ScGdSb in P4/nmm, no. 129 | MACE-MPA-0 (machine-learned potential) | bulk modulus K: 69 GPa
YKTe2 in R-3m, no. 166 | PBEsol | theoretical widest band gap in the vicinity of the Fermi level: 1.137 eV | theoretical energy of the lowest unoccupied state relative to the highest occupied state: 1.137 eV
Pd3Co in R-3m, no. 166, (11-20) slab, 8.1 Å thick | r²SCAN | magnetic moment: 0.78 μ_B/atom
Ni2Co2Fe in I4mm, no. 107, (110) slab, 7.0 Å thick | r²SCAN | surface energy per unit area: 2.50 J/m^2
ZnS (zinc sulfide) in C222, no. 21 | rVV10 | mass density: 4.376 g/cm³ | mean nearest-neighbour (NN) spacing: 2.406 Å | mean interatomic distance between zinc and its 2 nearest neighbouring atoms: 2.406 Å; vs lab value: ZnS (wurtzite, P63mc): density 4.1 g/cm³ (300 K)
InScY2N4 in Pmm2, no. 25, arsenic incorporated on the nitrogen sublattice (next to 3 In, 2 Sc and 1 Y), substitution level 1/16 | LDA (remark: doubtful: it includes the strain energy of another functional's geometry) | energy of substitution: 2.98 eV
Mn2V3O8 in C2/m | PBEsol | average DOS within approximately ±0.4 eV of the Fermi level: 0.534 states/eV per atom | spin polarization P close to the Fermi level: 39.58 % | maximum site-projected spin moment: 3.853 Bohr magnetons
PdPt2F9 in P321, no. 150, neutral fluorine vacancy defect (next to 2 Pt), 36-atom simulation cell | PBEsol | average outward breathing displacement of the defect's nearest neighbours: -0.196 Å | maximum displacement of a host atom from its unrelaxed position: 0.431 Å
MoW4C5 in P-6m2, no. 187 | PET-OMAD-S (machine-learned potential) | E_form: -0.23 eV atom⁻¹
W4Ti in I4/m, no. 87, (110) slab, 10.0 Å thick | MS-PBEl | average DOS within approximately ±0.2 eV of the Fermi level: 0.898 states/eV per atom
HfPtNi4 in F-43m, neutral Hf-on-Ni antisite, 24-atom cell, from the pure elements | r²SCAN | E_f: 0.34 eV
La2Sr2O5 in Cmce, no. 64, barium incorporated on the lanthanum sublattice, substitution level 1/8 | r²SCAN | net spin magnetisation per cell: 0.909 Bohr magnetons | maximum site-projected spin moment: 0.127 Bohr magnetons
BiIn7Au4 in P-43m, no. 215 | HSE06 | average DOS within approximately ±0.4 eV of the Fermi level: 0.307 states/eV per atom
In3SnBi in C2/m, (110) surface, 8.3 Å film | HSE12s+SOC (remark: doubtful: it includes the strain energy of another functional's geometry) | surface energy per unit area: 0.32 J/m^2
CsCl-type RuTi, manganese incorporated on the titanium sublattice, 25% Mn-doped | LDA | average DOS within approximately ±0.4 eV of the Fermi level: 0.493 states/eV per atom | spin polarization P close to the Fermi level: 38.31 % | net spin magnetisation per cell: 3.242 Bohr magnetons | maximum site-projected spin moment: 2.895 Bohr magnetons
CeTeCl, (001) slab, thickness ≈ 8 Å, Se substituted for the outermost Te | HSE06 (remark: doubtful) | theoretical E_gap: 2.16 eV